Calculated properties

SSeW in R3m, rhombohedral, isolated sheet, number of layers: 1 by DFT (LDA) (remark: doubtful) => conduction band minimum below the vacuum level 3.87 eV
CrGeTe2 in Pnnm, (100) surface, 13.6 Å film by DFT-PBE => net spin moment 1.00 Bohr magnetons per atom
La3AlC in Pm-3m, Sn substituting for Al, 1 in 8 by DFT-PBEsol => lattice constant a 5.134 Å, mean distance between the dopant and its 12 nearest neighbours 3.647 Å, ΔV<sub>atom</sub>/V<sub>atom</sub> 0.149 %
ordered GaSb<sub>0.4</sub>P<sub>0.4</sub>As<sub>0.2</sub> in P1, triclinic by optB88-vdW => cell volume per atom 25.2 Å3/atom
W2SeTe3 in C2/m, sheet, 2 layers by HSE06@PBE => theoretical direct band gap 1.539 eV
ordered Hf<sub>0.25</sub>Zr<sub>0.25</sub>Ti<sub>0.5</sub>O<sub>2</sub> in Imm2, orthorhombic, substitutional Al impurity at the Ti site (Al<sub>Ti</sub>) (site 2 of 2), doped with 25% aluminum by mBJ => highest spin moment of any atom 0.338 μB
AlB<sub>3</sub>Ga<sub>2</sub>N<sub>6</sub>(010) surface in Cm, monoclinic, 4.3 Å slab by DFT-PBEsol => surface energy 1.49 J m-2
hafnium ditelluride in P-3m1, trigonal by PBE+D3(BJ) => lattice constant a 3.883 Å, lattice parameter c 6.545 Å; vs expt.: a = 3.95, c = 6.69 Å (1T)
ordered Cd<sub>0.5</sub>Zn<sub>0.5</sub>SnO<sub>3</sub> in R3, rhombohedral, substitutional Ta impurity at the Sn site (Ta<sub>Sn</sub>) (site 1 of 2), site fraction 1/8 by PET-MAD-S 1.6 (machine-learned potential) => energy of substitution -4.25 eV
pyrochroite H<sub>2</sub>MnO<sub>2</sub>, isolated sheet, 3-layer-thick film by rev-vdW-DF2 (remark: not the ground state) => highest spin moment of any atom 4.500 μB
Mg2MnB6 in C2/m by DFT-PBE => lattice constant a 8.589 Å, lattice parameter b 3.032 Å, lattice parameter c 6.218 Å, ρ<sub>calc</sub> 3.467 g/cm^3, ⟨d<sub>NN</sub>⟩ 1.958 Å, cell angle beta (conventional cell) 95.12 °
Al<sub>3</sub>Ga<sub>3</sub>P<sub>4</sub>Sb<sub>2</sub> in Pmm2, orthorhombic, substitutional Sn impurity at the Sb site (Sn<sub>Sb</sub>) (next to 4 Ga), site fraction 1/4 by DFT-PBEsol => theoretical HOMO-LUMO energy gap ΔE<sub>HL</sub> 0.000 eV